HSE06-D3(BJ)//r2SCAN+rVV10 predicts that the etch step (*O)Si(OH)3 + H2O(g) → *OH + Si(OH)4(g) (H2O breaking the last Si-O back bond, with a neighbouring group of the surface as the proton's relay; once the site has reacted with 2 H2O) on hydroxylated α-cristobalite SiO₂(101) (4.9 OH/nm², single silanols) (1.63 nm² surface cell) (remark: not checked against measurements) has an energy change on adsorption of the intact reactant (negative if bound) of -0.71 eV, a net energy change from isolated reactants to isolated products of 0.83 eV, an energy of the separated products relative to the separated reactants for the best site found of 0.70 eV, an energy of the adsorbed products relative to the separated reactants of -0.38 eV and an E_des of the gaseous product of 1.21 eV.
RPBE//r2SCAN+rVV10 predicts that the etch step (*Si)2(*SiH)SiH + Br2(g) → (*Si)(*SiH)SiHBr + *SiBr (Br2 breaking the Si-Si back bond) on (2×1)-reconstructed Si(100) carrying one H on every dimer atom (1.18 nm² surface cell) (remark: not checked against measurements) has an energy of adsorption before the reaction step (negative if bound) of 0.08 eV, a reaction energy with the separated reactants as the zero of energy of -0.23 eV and a reaction energy from the separated reactants to the product, at the best site found of -0.31 eV.
HSE06-D3(BJ)//r2SCAN+rVV10 gives the etch step (*Ge)2SiF2 + HF(g) → (*Ge)SiF3 + *GeH (HF breaking the Si-Ge back bond; once the site has reacted with 1 F2) on Si₀.₅Ge₀.₅(100)-2×1 capped with one F per dimer atom (starting geometry around one Si atom: Si-F bonds of 1.58 and 1.59 Å, Si-Ge bonds of 2.37 and 2.37 Å, in a cell of 1.22 nm²) (remark: not checked against measurements; one random arrangement of the alloy) an energy of adsorption before the reaction step (negative if bound) of -0.42 eV and a reaction energy with the separated reactants as the zero of energy of -0.87 eV.
HSE06-D3(BJ)//r2SCAN+rVV10 with a CCSD(T) cluster correction gives the reaction H(g) + Cl* → HCl(g) (abstraction by a radical) at a surface Ge atom on Cl-covered Ge(110) (1.36 nm² cell) (remark: not checked against measurements; includes the strain of a crowded layer) an energy of adsorption before reaction, with negative values for bound states of 0.02 eV.
r2SCAN+rVV10 predicts that the reaction Si2H6(g) → SiH3* + SiH3* (dissociative adsorption; SiH3 goes to the C atom and SiH3 to the Si atom) at an atom of a step's edge and a top atom bonded to it (bare Si and bare C) on H-covered 4H-SiC(0001̄) with bilayer steps, apart from the reacting sites (2.62 nm² surface cell) (remark: not checked against measurements) has an energy of adsorption before reaction, with negative values for bound states of -0.58 eV and a reaction energy at the most stable site found, from separated reactants to product of -3.00 eV.